At the mBEEF level, Hg substituting for Ag in Rb2AgFeF6 (Fm-3m) (1 in 4) (remark: not the ground state) shows a largest spin moment on one atom of 4.243 μB.
According to HSE, a 2D form of FeNb2S6 has a largest spin moment on one atom of 3.005 μB.
According to optB88-vdW, SrReF6 (R-3) has a largest spin moment on one atom of 2.489 μB.
At the HSE level, the FeAlO4 (110) surface (I41md) (8.7 Å slab) (remark: not the ground state) shows a largest spin moment on one atom of 2.749 μB.